According to TASK, C on O's site near the interface of amorphous SiO2 on amorphous InGaZnO4 (1.7 Å into the amorphous InGaZnO4 from interface 1) (remark: one site in one model; one charge is only metastable; the glass itself may hold the carrier; includes a wider rearrangement of the stack; the same calculation in HSE06 missed its lab check) has a (+1/0) charge transition level above the a-InGaZnO4 VBM of 2.56 eV.